Calculated properties

rhombohedral La5Rh3Se2 (01-18) [R-3m, No. 166] | DFT-r2SCAN | workfunction: 2.89 eV
monoclinic CaFe2Ge2 (201) [C2/m, No. 12] | DFT-r2SCAN | workfunction: 3.86 eV
Sb [Imma], (011) surface | r²SCAN+D4 | workfunction: 4.37 eV [lab value: Sb (R-3m): work function = 4.7 eV]
InSn3Sb [C2/m], (110) surface | r²SCAN+rVV10 | workfunction: 4.32 eV